[HSE06] MgCdZnSe2S (P1), P1 atomic arrangement with 50% mixed pairs: calculated bandgap = 2.5 eV
[PBEsol] Zn2Ge2PAs3 (P1), uniaxial [100] strain of +2%, laterally clamped: ΔE vs. the undeformed cell = 3.091 meV atom⁻¹, tension-positive uniaxial stress = 2.416 GPa
[r²SCAN] Ta3Si4Ge2 (C2), at the lattice parameters of V3Si4Ge2: mean distance to the closest neighbouring atom = 2.490 Å, average of the 10 shortest interatomic distances from the Ta site = 2.611 Å
[PBEsol] Ba2SnTe3 (C2/c): formation energy per atom = -1.2 eV per atom
[mBJ] PbSrTi2O6 (P4/mmm), P = 4 GPa (remark: doubtful): me* = 0.82 m_0
[SCAN+rVV10] scandium disilicide (C2/m): calculated bandgap = 0.0 eV
[HSE06] Pb4CdSe5 (Immm): volume = 28 Å³ per atom
[SevenNet-l3i5 (machine-learned potential)] Co2Pd2SbAs (P4mm): volume = 15 Å³ per atom